Formula & Symmetry & Method & Result \\
\hline
La3Ir3O11 & Pn-3 & r2SCAN & plasma energy 0.61 eV; square root of the mean-square Fermi velocity 0.91 ×10⁵ m/s; product of electrical resistivity ρ and carrier mean free path λ 131 ×10⁻¹⁶ Ω m²; transport spin polarization Pt 60 % \\
GaPtCu2 & #216 & r2SCAN & plasma energy 8.35 eV; square root of the mean-square Fermi velocity 10.7 ×10⁵ m/s; product of electrical resistivity ρ and carrier mean free path λ 7.55 ×10⁻¹⁶ Ω m² \\
AlGa2CuCa & #119 & r2SCAN & plasma energy 5.60 eV; square root of the mean-square Fermi velocity 7.78 ×10⁵ m/s; product of electrical resistivity ρ and carrier mean free path λ 13.0 ×10⁻¹⁶ Ω m²; smallest intraband plasma frequency 5.04 eV; Drude plasma energy (maximum over directions) 5.86 eV; ρλ along the most favorable axis 12.3 ×10⁻¹⁶ Ω m² \\
ordered YIn0.5Al0.5 & #38 & r2SCAN & plasma energy 3.15 eV; square root of the mean-square Fermi velocity 4.06 ×10⁵ m/s; product of electrical resistivity ρ and carrier mean free path λ 21.2 ×10⁻¹⁶ Ω m²; smallest intraband plasma frequency 2.59 eV; Drude plasma energy (maximum over directions) 3.56 eV; ρλ along the most favorable axis 16.3 ×10⁻¹⁶ Ω m² \\